Simulation summary

With PBE, we obtain for LiSrN [P4₂/mmc] a cell parameter a of 3.925 Å, a lattice parameter c of 7.094 Å, a crystallographic density D_x of 3.299 g cm⁻³, a nearest-neighbor distance averaged over all atoms of 2.190 Å and an average distance from Sr to its 4 nearest neighbors of 2.645 Å. When it is measured, a = 3.924, c = 7.085 Å.
Calculations on AlAsO4 [P3121] with PBEsol yield a cell parameter a of 5.044 Å, a lattice parameter c of 11.34 Å, a crystallographic density D_x of 3.307 g cm⁻³, a nearest-neighbor distance averaged over all atoms of 1.715 Å and an average distance from As to its 4 nearest neighbors of 1.707 Å. When AlAsO4 (P3121) is measured, a = 5.022, c = 11.215 Å (α-quartz structure, 173 K, diffraction) and the density is 3.36 g/cm³ (trigonal, 293 K, X-ray density).